Calculated properties

According to r2SCAN+rVV10, neutral interstitial tin (Sn<sub>i</sub>) in Mg<sub>6</sub>Sn<sub>5</sub>Bi [C2/m, no. 12] (24-atom cell, from the pure elements) (remark: doubtful: it includes the strain energy of another functional's geometry) has an E<sub>form</sub> of 1.42 eV.

According to r2SCAN meta-GGA, a neutral Nb-on-Mo antisite (site 3 of 3) in TaNbMo6 [P4/mmm] (32-atom cell, from the pure elements) has an E<sub>form</sub> of 0.07 eV.

According to DFT-LDA, a neutral vacant fluorine site (VF) (site 6 of 6) in Ag<sub>3</sub>SbF<sub>12</sub> [P-1, no. 2] (32-atom cell, from the pure elements) (remark: doubtful: it includes the strain energy of another functional's geometry) has an E<sub>form</sub> of 3.28 eV.

At the HSE06 hybrid DFT level, a neutral vacant nitrogen site (VN) (site 1 of 2) in In<sub>7</sub>N<sub>2</sub>PAs<sub>4</sub> [Imm2, no. 44] (28-atom cell, from the pure elements) (remark: doubtful: it includes the strain energy of another functional's geometry) shows an E<sub>form</sub> of 0.03 eV.

According to DFT-LDA, neutral Pd on the Ir site in IrPdNi2Si2 (iridium palladium nickel silicide) [#99] (24-atom simulation cell, with respect to the elemental phases) (remark: doubtful: it includes the strain energy of another functional's geometry) has an E<sub>form</sub> of -0.71 eV.

According to GGA-PBEsol, neutral interstitial sulfur (S<sub>i</sub>) in Li<sub>2</sub>SnS<sub>3</sub> [C2/c, no. 15] (24-atom cell, from the pure elements) has an E<sub>form</sub> of 1.09 eV.

At the HSE06 hybrid DFT level, a neutral vacant oxygen site (VO) (next to 1 Ag, 1 Pd and 2 Sc) in Sc<sub>3</sub>PdAg<sub>3</sub>O<sub>8</sub> [C2/m, no. 12] (30-atom cell, from the pure elements) (remark: doubtful: it includes the strain energy of another functional's geometry) shows an E<sub>form</sub> of 1.80 eV.

According to GGA-PBEsol, a neutral vacant chlorine site (VCl) in a sheet of AgBrCl (36-atom cell, from the pure elements) has an E<sub>form</sub> of 0.81 eV.

At the r2SCAN+D3(BJ)-ATM level, a neutral zinc antisite on the titanium site (ZnTi) (site 2 of 4) in Ti<sub>9</sub>ZnIn<sub>2</sub> [P4/mmm, no. 123] (24-atom cell, from the pure elements) shows an E<sub>form</sub> of 0.14 eV.

According to HSE06 hybrid DFT, a neutral Hf vacancy in HfTi3C2 [P-3m1] (36-atom cell, from the pure elements) (remark: doubtful: it includes the strain energy of another functional's geometry) has an E<sub>form</sub> of 4.92 eV.

According to r2SCAN meta-GGA, a neutral aluminum antisite on the titanium site (AlTi) (6-fold site) in Hf<sub>2</sub>Ti<sub>3</sub>Al<sub>2</sub>C<sub>3</sub> [R-3m, no. 166] (40-atom cell, from the pure elements) has an E<sub>form</sub> of 2.98 eV.

According to HSE06 hybrid DFT, a neutral Nb vacancy in Nb3Pd [Pm-3n] (32-atom cell, Nb-rich) (remark: doubtful: it includes the strain energy of another functional's geometry) has an E<sub>form</sub> of 2.67 eV.

At the GGA-PBEsol level, a neutral vacant cobalt site (VCo) (site 1 of 3) in La<sub>2</sub>Co<sub>3</sub>NiSi<sub>4</sub> [P-4m2, no. 115] (30-atom cell, from the pure elements) shows an E<sub>form</sub> of 1.77 eV.

According to SCAN, a neutral cobalt antisite on the hafnium site (CoHf) in HfCo<sub>2</sub> [Fd-3m, no. 227] (24-atom cell, Hf-rich) (remark: doubtful: it includes the strain energy of another functional's geometry) has an E<sub>form</sub> of -1.18 eV.

At the MACE-MPA-0 (machine-learned potential) level, a neutral O vacancy in Ti6NO [P-31c] (64-atom cell, from the pure elements) shows an E<sub>form</sub> of 5.94 eV.

According to HSE06 hybrid DFT, a neutral Ge-on-Sn antisite (site 5 of 5) in Sn5Ge9 [Cm] (42-atom cell, Ge-rich) (remark: doubtful: it includes the strain energy of another functional's geometry) has an E<sub>form</sub> of 0.11 eV.